{"compound": "pristine Ru(0001)", "system": "surface Ru atom (bonded to H and 9 Ru; level with the adsorbate-free surface's top heavy atom; one of 7 alike) beside the adsorbed product of the step SiH2* → SiH* + H* (earlier: SiH4 dissociates at its bond to H, then the fragment gives H to the face), θ = 0.99 nm⁻²", "method": "r2SCAN on r2SCAN+rVV10 geometries", "remark": "one H had left the Si atom beforehand, which the equation doesn't show; the product may have lower forms", "ground-state QTAIM charge of Ru [e]": 0.03, "net Bader charge of the core-ionized ruthenium atom, core-hole charge included [e]": -0.26}